clean Si(100)-p(2×2) with buckled dimers, Cl atom (in BCl2; bonded to B; one of 2 alike) of reacted BCl3 (split into BCl2 (on Si) and Cl (on Si)), adsorbate coverage of 0.85 per nm²; HSE06 ΔSCF on r2SCAN+rVV10 geometries (remark: not checked against measurements; other products may be lower); Cl 2p3/2 core-level shift (CLS) from the line of Cl bound to B in gas-phase BCl3 -1.85 eV
Co(CH2CHCH2)(CO)* → Co(CH2CHCH2)* + CO* on Co/Si-terminated CoSi(100); harmonic transition-state theory on RPBE//rev-vdW-DF2; log10 kf(200 °C) in s⁻¹ 10.7; log10 kf(300 °C) in s⁻¹ 11.2; log10 kf(400 °C) in s⁻¹ 11.6; log10 of the reverse rate constant in s⁻¹ at 300 °C, per site at unit coverages 8.1
isolated neutral O–Cu atom pair, zero of energy at infinitely separated atoms, lowest electronic state obtained; scalar-relativistic LDA (remark: not checked against measurements); energy relative to the separated atoms at R = 1.5 Å -3.886 eV
diamond-cubic Ge in Fd-3m, O on Ge's site, in its lowest form at each charge; DD-r2SCAN; ε(2−/−) − Ev 0.55 eV; pressure coefficient of ε(-1/-2) − EV 19 meV/GPa; shift per unit pressure of the (-1/-2) trap depth measured from the conduction band edge, EC − ET 30 meV/GPa
reaction 3 CoSi(s) + CoCp(CO)2(g) → 2 Co2Si(s) + SiO2(s) + 23/4 C(s) + 5/4 CH4(g); rev-vdW-DF2 (remark: this method missed its lab check, putting depositions too far uphill); reaction energy without zero-point or thermal corrections -7.04 eV; Gibbs free energy of reaction at 200 °C and 1 bar partial pressure of each gas -6.59 eV; Gibbs free energy of reaction at 300 °C and 1 bar partial pressure of each gas -6.50 eV; Gibbs free energy of reaction at 400 °C and 1 bar partial pressure of each gas -6.40 eV
SiMe3(OH) adsorbed on bare Cu(111), intact molecule, surface coverage 1.14 nm^-2; r2SCAN+rVV10 (remark: this method missed its lab check); energy of adsorption, negative when adsorption is favorable -0.74 eV
a Si dangling bond (backed by three O) near the interface of SiO2 on Si(001) (model 3), 3.6 Å into the amorphous SiO2 from interface 2, total charge 0, reaction: Si• + NH3 → Si-NH2 + H; LC-ωPBE (remark: one path at one site in one model; the bonds that change differ from those named; the products have a lower arrangement; not checked against measurements); final-state energy relative to the isolated neutral dangling bond and gas-phase NH3 -0.12 eV
Al2O3-covered Al0.25Ga0.75N(0001), O atom (bonded to 2 Al at 1.69 to 1.73 Å with an angle of 120°; 4.9 Å into the amorphous Al2O3 from the interface at the Ga face (0001) of Al0.25Ga0.75N) in a stack; HSE06 ΔSCF (remark: atoms' shifts narrowly missed their lab check; one small model of the interface; the glass has partly ordered); O 1s binding energy shift relative to the average inside the amorphous Al2O3 -1.36 eV
Br2 adsorbed on bare Ir(111), coverage 0.98 per nm², reacted: split into 2 × Br (on Ir), 1 Br-Br bond opened; r2SCAN+rVV10; shortest adsorbate–surface Br–Ir distance 2.58 angstrom
F_i in a-Ga2O3, site occupied as fluoride at defect charge -1, F shared by two Ga cations 2.00 and 2.14 Å away, electron chemical potential at the CBM, ½F2 reference state; r2SCAN (remark: a learned potential made the glass; not checked against measurements; one site in one model); formation energy at charge -1 -3.98 eV
InGaZnO4 quenched into the amorphous state at 3 K ps⁻¹, In atom (bonded to 6 O; 3.48 Å from the defect) at an O vacancy (charge 0; the missing O was bonded to 1 Ga and 2 Zn; nearest metals Zn at 1.5 Å, Ga at 1.7 Å, Zn at 1.9 Å, Zn at 3.2 Å and Zn at 3.5 Å); r2SCAN (remark: not checked against measurements; a learned potential made the glass; with the core hole its sign may differ); ΔEB(In 1s, initial state) with respect to the pristine-film In average -0.20 eV; initial-state In 1s core-level shift (CLS) from the same atom's binding energy in the pristine structure -0.01 eV
gas-phase reaction SiH3(OCH2CF3) → SiH2 + CF3CH2OH; ωB97M(2)//PBE0-D3(BJ) (remark: not checked against measurements); ΔH‡_298K for a single step 326.0 kJ/mol
CHF2CF2CF2⁺ + H dissociation pathway of isolated CHF2CF2CHF2⁺, parent molecule: 1,1,2,2,3,3-hexafluoropropane; ωB97M-V//ωB97X-D3(BJ) (remark: not checked against measurements); dissociation energy at 0 K 1.68 eV
the third transition state in the aqueous cleavage of the Ge-Si bond of Ge(SiH3)2(OH)-SiH3 (a cluster model of SiGe) by F⁻, 3 further explicit waters, etchant at 1 mol/L, associative path; at this point: H transfer; B3LYP-D4/C-PCM; length of the Ge–Si bond to the leaving group 4.070 angstrom; unsigned wavenumber of the imaginary mode 1103 cm^-1
amorphous In-Ga-Zn oxide (In:Ga:Zn = 2:1:1), In atom (bonded to 5 O and 1 H; to 5 O without the defect; 2.28 Å from the defect) at an O vacancy holding two H (charge 0; as two H on metals; the missing O was bonded to 3 In and 1 Zn; nearest metals In at 2.0 Å, In at 2.2 Å, In at 2.3 Å, Zn at 3.1 Å and Ga at 3.6 Å); r2SCAN (remark: such values missed their lab check, which had only other elements; a learned potential made the glass); ¹¹⁵In nuclear quadrupole coupling constant (C_Q) 217 MHz; quadrupolar asymmetry parameter ηQ 0.53
Re in P63/mmc, I1 stacking fault on (0001); r2SCAN (remark: rough); excess volume per unit fault area, ΔV/A 0.00 angstrom
a free-standing (011) film of 3 cation layers cut from monoclinic (P21/c) HfO2, bare; r2SCAN+rVV10 (remark: not checked against measurements); average M–O_2c bond length at the lower-vacuum-level surface 1.98 angstrom; average Bader charge QB of oxygen with 2 neighbouring cations at the face where the vacuum level is lower -1.25 e; average M–O_3c bond length at the lower-vacuum-level surface 2.16 angstrom; average Bader charge QB of oxygen with 3 neighbouring cations at the face where the vacuum level is lower -1.33 e
O vacancy in the vicinity of the a-SiO2/a-HfO2 interface, 0.8 Å into the amorphous SiO2 from interface 1, total charge 0, reaction: the O vacancy + H2 → 2 H on its cations; HISS + transition-state theory with a kT/h prefactor (remark: one path at one site in one model; the bonds that change differ from those named; may include a change elsewhere in the stack; not checked against measurements); decadic logarithm of the forward rate constant in 1/s, corrected for zero-point energy, at 125 °C -23.9; decadic logarithm of the forward rate constant in 1/s, corrected for zero-point energy, at 400 °C -8.7; log10 of the backward rate constant in s⁻¹, including ZPE correction, at 125 °C -10.8; log10 of the backward rate constant in s⁻¹, including ZPE correction, at 400 °C -0.9
the gas-phase dissociative ionization e⁻ + InHMe2 → InHMe + CH3⁺ + 2 e⁻; PBE0-D3(BJ)//ωB97X-D3(BJ) (remark: not checked against measurements); thermochemical onset at 0 K 12.61 eV
Ru(10-15) slab with a CHC adsorbate layer, slab area 1.35 × 10⁻¹⁴ cm² per cell; rev-vdW-DF2 (remark: the surface itself rearranges); mean formation energy per adsorbate at 11.1 per nm², against CH4(g) and H2(g) 2.49 eV
non-polar orthorhombic (Pbcn) HfO2 where Ta fills 12.5% and charge-compensating vacancies fill 3.12% of the cation sites, relaxed lattice parameters and positions (zero stress), one Hf27Ta4O64 SQS, no configurational averaging; r2SCAN (remark: not checked against measurements); short lattice constant of the pseudocubic cell 4.877 angstrom; intermediate pseudocubic lattice parameter 5.214 angstrom; length of the longest pseudocubic cell edge 5.743 angstrom
H in place of one Si atom in the top plane of the Si-terminated tetragonal WSi2(112) surface, H sits at the side of the vacancy, whose formation is included; RPBE on rescaled rev-vdW-DF2 geometries (remark: the same calculation in rev-vdW-DF2 missed its lab check on pure metals); substitution energy (H taken from gaseous ½ H2, Si returned to solid Si) 0.46 eV; segregation energy ΔE_seg referenced to a like site 4.4 Å beneath the surface (negative values favour this site) -1.80 eV
gas-phase reaction InCl2(NEt2) → InCl(NEt2) + Cl; PBE0-D3(BJ); In-Cl internuclear distance to the outgoing ligand in the undissociated reactant 2.324 angstrom; summed Wiberg-Mayer bond order to the departing ligand 0.88; k_rel (relaxed force constant) of the bond undergoing dissociation 205 N/m; sum of Bader atomic charges over the leaving ligand in the reactant -0.60 e; De (frozen fragment geometries) 390 kJ/mol
gaseous Co(C2H4), name: (ethylene)cobalt; B2GP-PLYP-D3(BJ)//ωB97X-D3(BJ) (remark: not checked against measurements; the double hybrid and the other functionals disagree; a ground state's spin is unsure); IE_v 5.41 eV
4H-SiC, Y_C defect, off-center Y_C at the k site of the 4H polytype, q = +2, 1 unpaired electron, 1×10²⁰ defects cm⁻³, without phonon-carrier scattering, isotropic average; r2SCAN + T-matrix and Boltzmann transport (remark: this method missed its lab check on dopants that give free carriers; the defect's scattering is probably a little low; leaves out scattering by the defect's spin or reorientation); 300 K lattice thermal conductivity with phonon MFPs boundary-limited to 20 nm 19.8 W m⁻¹ K⁻¹; 300 K lattice thermal conductivity with phonon MFPs boundary-limited to 100 nm 34.7 W m⁻¹ K⁻¹; 300 K lattice thermal conductivity with phonon MFPs boundary-limited to 1000 nm 50.8 W m⁻¹ K⁻¹
L10 PdHg, r²SCAN geometry; r2SCAN; specific Sharvin conductance, (001) plane 0.751 ×10¹⁵ S/m²; specific Sharvin conductance, (100) plane 0.592 ×10¹⁵ S/m²; specific Sharvin conductance, (110) plane 0.493 ×10¹⁵ S/m²; specific Sharvin conductance, (101) plane 0.590 ×10¹⁵ S/m²; specific Sharvin conductance, (111) plane 0.577 ×10¹⁵ S/m²
Ag adatom on free-standing 1H-MoS2 monolayer with a MoS_3 vacancy cut from the upper face, one Mo removed with three of its S neighbours; r2SCAN+rVV10 (remark: this method missed its lab check); depth of the deepest binding site below the free-atom energy (positive if bound) 2.58 eV; ETS − E_free atom for penetration through the sheet -2.23 eV; ΔE at the most stable site vs. bulk Ag 0.58 eV; energy of the penetration transition state referenced to bulk Ag 0.94 eV; energy at the global minimum site vs. adatom on the pristine sheet -1.71 eV; energy relative to an adatom on the pristine sheet at the transition state for passing through -1.36 eV
Fe-doped tetragonal (P42/nmc) ZrO2 with Fe on 12.5% of cation sites and compensating vacancies on 3.12% of O sites, relaxed lattice parameters and positions (zero stress), one Zr28Fe4O62 SQS, no configurational averaging; r2SCAN+rVV10 (remark: not checked against measurements; the tetragonal cell is distorted, and is tetragonal only on average); K_VRH 204 GPa; arithmetic mean of the Voigt and Reuss shear moduli 80 GPa
N on C's site with added H near the interface of SiO2 on 4H-SiC(11-20), 2.4 Å into the 4H-SiC from interface 1; TASK (remark: one site in one model; one charge is only metastable; the passivant doesn't stay bonded at the defect; its depth differs with its charge; the same calculation in HSE06 missed its lab check); position of the +2/0 charge transition level relative to the valence-band maximum of 4H-SiC -0.12 eV
F at the Ir(111)/3C-SiC(111) coincidence interface with Si-terminated SiC, Γ = 1/0.77 atoms/nm², 4:3 interface supercell, twisted by 30°, SiC lattice strained 1.9% and 1.9%; RPBE (remark: the same calculation in r2SCAN missed its lab check; an idealized interface, with no sites tried inside the SiC; the conductor would break within itself first); effect of solute on work of separation, per solute atom, Rice-Wang (positive = cohesion-enhancing, negative = embrittling), Ir-side fracture surface carrying the solute -1.87 eV
wurtzite GaN in P63mc, vacancy of Ga next to interstitial H, charge +1, spin 3/2, about Cs symmetry, nucleus: N with 3 Ga at 1.94 to 1.95 Å, with the most spin, mean of 3 alike; PBEsol on HSE06 geometries (remark: a state with opposed spins is lower; the ground state is unsure); ¹⁴N Fermi contact hyperfine constant 7.15 MHz; ¹⁴N anisotropic hyperfine constant b (A∥ = a + 2b) 9.38 MHz; ¹⁴N nuclear quadrupole coupling constant 2.51 MHz; N↑ − N↓ in the atom's Voronoi cell 0.645 electrons
surface reaction CCHCH2O(ads) + O(ads) → CCHCHO(ads) + OH(ads) on Co(0001); harmonic transition-state theory on optB88-vdW//rev-vdW-DF2 (remark: the same calculation in rev-vdW-DF2 missed its lab check on barriers); log10 of the forward rate coefficient in s⁻¹ per surface site at 200 °C, for unit coverages of the reactants 2.4; log10 of the forward rate coefficient in s⁻¹ per surface site at 300 °C, for unit coverages of the reactants 4.3; log10 of the forward rate coefficient in s⁻¹ per surface site at 400 °C, for unit coverages of the reactants 5.6; log10 of the reverse rate constant in s⁻¹ at 300 °C, per site at unit coverages 3.7